Computed values

formula  system  functional  remark  activation barrier relative to the adsorbed reactant [eV]
reaction Mo(N(CH3)2)* → Mo(CH3NCH2)* + H* on Mo(111)  -  r2SCAN+rVV10//rev-vdW-DF2  the same calculation in rev-vdW-DF2 missed its lab check; the barrier may be too low, as DFT didn't follow the whole path  0.54
the reaction Ru(cymene)(tmm)* → Ru(cymene)* + tmm* on Ru(0001) precovered with 10.1 H per nm²  1.59 nm² cell, cymene: p-cymene, tmm: trimethylenemethane  rev-vdW-DF2  this method missed its lab check on clean surfaces' barriers; the search may have missed a lower arrangement of the layer; the path may rise further; only an estimate, as no saddle converged  0.05
the reaction RhO(cod)* → RhO* + cod* on Rh(111)  cod: 1,5-cyclooctadiene  RPBE//rev-vdW-DF2  DFT didn't follow the whole path  2.21
reaction C2* → 2 C* on Ni/Si-terminated NiSi(010) (axes b < a < c)  -  r2SCAN+rVV10//rev-vdW-DF2  the same calculation in rev-vdW-DF2 missed its lab check; the surface itself rearranges  1.51
SiFI* → SiF* + I* on C49 TiSi2(021) (Si-terminated, a < c < b setting)  -  rev-vdW-DF2  this method missed its lab check; the saddle has no imaginary mode on a rigid slab; the surface itself rearranges; the barrier may be too low, as DFT didn't follow the whole path  0.07
the reaction CF3C(O)O* → CF3* + CO2* on Ir(211)  -  optB88-vdW//rev-vdW-DF2  the same calculation in rev-vdW-DF2 missed its lab check  2.09
SiI2N(CH3)2* dissociation to SiIN(CH3)2* + I* over the hexagonal MoSi2(10-11) surface with Si termination  -  r2SCAN+rVV10//rev-vdW-DF2  the same calculation in rev-vdW-DF2 missed its lab check  0.03